HSE06 gives B_Ga–N_i in gallium nitride (GaN) (charge q = +1, electron spin 1, symmetry ≈ Cs) a net spin on all the B atoms of 0.06 electrons, a net spin on all the Ga atoms of 0.11 electrons and a net spin on all the N atoms of 1.83 electrons.

HSE06 predicts that O_N in h-BN (measured cell parameters, net charge 0, electron spin 1/2, defect symmetry close to Cs) has a net spin on all the B atoms of 0.81 electrons, a net spin on all the N atoms of 0.13 electrons and a net spin on all the O atoms of 0.06 electrons.

DD-PBE0 on HSE06 geometries gives B_Si–Mg_Si in α-quartz SiO2 (P3221, trigonal) (0 charge state, S = 1/2, symmetry close to C1) a net spin on all the B atoms of 0.00 electrons, a net spin on all the Mg atoms of 0.00 electrons, a net spin on all the O atoms of 1.00 electrons and a net spin on all the Si atoms of 0.00 electrons.